amorphous In-Zn oxide (In:Zn = 2:1), O atom (bonded to 3 In and 1 Zn; 3.89 Å from the defect) at interstitial H (charge -1; as a hydroxyl; nearest metals In at 2.5 Å, Zn at 2.6 Å, In at 2.7 Å, In at 2.9 Å and In at 2.9 Å) | r²SCAN (remark: not checked against measurements; a learned potential made the glass; it may ionize in a larger cell; metals trap two of the electrons, and in HSE06 such forms are almost never as stable as charge +1; includes a lasting rearrangement of the glass; without the cell's charged background, about 0.2 eV higher per unit of positive charge; with the core hole its sign may differ) | initial-state O 1s binding-energy shift (relative to its element's mean in the defect-free film): 0.30 eV | initial-state O 1s binding-energy shift (relative to the same atom without the defect): 0.07 eV
β-Si$_{3}$N$_{4}$(0001) slab capped with 6.0 NH$_{2}$/nm² and 6.0 NH/nm², etch step (*N)2(*NH)Sn(NH2) + HCl(g) → (*N)2(*NH)SnCl + NH3(g) (HCl replacing NH2; Sn in place of the reacting Si atom), 1.50 nm² cell | r²SCAN+rVV10 | highest occupied level of the slab (before the step, relative to vacuum): -4.24 eV | lowest unoccupied level of the slab (before the step, relative to vacuum): -0.70 eV | highest occupied level of the slab (after the step, with any gaseous product gone, relative to vacuum): -4.58 eV | lowest unoccupied level of the slab (after the step, with any gaseous product gone, relative to vacuum): -1.33 eV
GaAs, H at an interstitial site (H$_\text{i}$), charge -1, no free-carrier scattering, 1e20 defects/cm³, 300 K, relaxation-time approximation | PBEsol (partly with r²SCAN force constants) + T-matrix and Boltzmann transport (remark: the same calculation in r2SCAN missed its lab check on dopants that give free carriers; the defect's scattering is probably a little low; from a small supercell, whose images affect the defect strongly) | phonon frequency (below which 50% of the heat is carried): 1.2 THz | phonon mean free path (below which 50% of the heat is carried): 150 nm
Al-terminated γ-TiAl(110) surface with one topmost-layer Al atom replaced by Ti, indices of the four-atom cell | RPBE on rescaled rev-vdW-DF2 geometries (remark: the same calculation in rev-vdW-DF2 missed its lab check on pure metals) | substitution energy (Ti taken from solid Ti, Al returned to solid Al): 0.90 eV | segregation energy (from the like site 5.5 Å deep, negative if this site is favored): -0.01 eV
clean NiAl(110) surface, C atom (bonded to 3 H and C; one of 3 alike) of intact adsorbed GaEt3, coverage 1.08 per nm² | r²SCAN ΔSCF on r²SCAN+rVV10 geometries (remark: not checked against measurements; at best metastable, as a reacted form is lower) | core-level C 1s binding-energy shift (relative to C bonded to 3 H and C in gaseous GaEt3, after adding the adsorbate-free surface's work function): -1.24 eV | initial-state part of the C 1s shift (relative to C bonded to 3 H and C in gaseous GaEt3, after adding the adsorbate-free surface's work function): 0.80 eV | final-state (screening) part of the C 1s shift (relative to C bonded to 3 H and C in gaseous GaEt3, after adding the adsorbate-free surface's work function): -2.04 eV
gas-phase dissociative ionization e⁻ + ZrCl4(PMe3) → ZrCl3(PMe3)⁺ + Cl + 2 e⁻ | PBE0-D3(BJ)//ωB97X-D3(BJ) (remark: not checked against measurements) | thermochemical threshold energy at 0 K: 10.47 eV
H$_{3}$PO$_{4}$-mediated Y–O bond scission in the Y$_{2}$O$_{3}$ model cluster YCl$_{2}$(H$_{2}$O)-OY(OH)$_{2}$(H$_{2}$O) in water, 3 further explicit waters, etchant at 1 mol/L, a path on which the metal first binds the new group | r²SCAN-D4/SMD//B3LYP-D4 (remark: this method missed its lab check; the metal has fewer neighbors than in many solids, so may react far more easily than its film; the metal may hold too few waters; ωB97M-V's barriers on metals are below measured ones; forms with a further bridge, which can be much lower, were left out) | Gibbs energy barrier at 25 °C (largest rise from the reactants or any minimum reached first): 43.5 kJ/mol | log10 of the Eyring rate per bond in s⁻¹ (25 °C, 1 mol/L of etchant): 5.2
rutile SnO$_{2}$ [P4$_{2}$/mnm], N at the O position (N$_\text{O}$), charge -1, no free-carrier scattering, 1e20 defects/cm³, averaged over directions | HSE06 (partly with r²SCAN force constants) + T-matrix and Boltzmann transport (remark: the same calculation in r2SCAN missed its lab check on dopants that give free carriers; the defect's scattering is probably a little low) | lattice thermal conductivity at 200 K: 74.7 W/(m K) | lattice thermal conductivity at 400 K: 32.2 W/(m K) | lattice thermal conductivity at 600 K: 20.5 W/(m K)
gaseous CH3C≡CH, name: propyne | ωB97X-D3(BJ) | Hirshfeld charge on the CH group: -0.04 e | Hirshfeld charge on the C atom that bears no H: -0.08 e | Hirshfeld charge on the CH3 group: 0.12 e
threefold-coordinated Si atom bonded to two Si and one O, close to the HfSiO$_{4}$/Si(001) interface, 0.7 Å into the Si from interface 1, the upper (001) face of Si against HfSiO4 | HSE06 (remark: one site in one model; shallow levels aren't counted) | stable charge with the Fermi level at the VBM of Si: 1 e | stable charge with the Fermi level at the CBM of Si: -1 e
elementary step Ta(CH$_{3}$)$_{3}$Cl$_{2}$* + AlI$_{2}$* → Ta(CH$_{3}$)$_{3}$Cl* + AlClI$_{2}$* on Al-terminated Al$_{3}$Ta(110) | optB88-vdW//rev-vdW-DF2 (remark: the same calculation in rev-vdW-DF2 missed its lab check; an adsorbed state has a lower form, perhaps behind a barrier; only an estimate, as no saddle converged) | activation barrier from the separately adsorbed reactants: 0.28 eV
substitution step from [Sb(HO$_{2}$)(OH)$_{5}$]⁻ to [Sb(HO$_{2}$)$_{2}$(OH)$_{4}$]⁻ in water (H$_{2}$O$_{2}$ consumed, H$_{2}$O released), ligand, in any protonation state: peroxide | ωB97M-V/SMD//B3LYP-D4 with no outer waters (remark: not checked against measurements, and ωB97M-V/SMD's mean absolute error on binding constants is 8.1 log units) | log10 of the equilibrium constant at 25 °C: -1.0 | standard Gibbs energy of reaction at 25 °C: 5.8 kJ/mol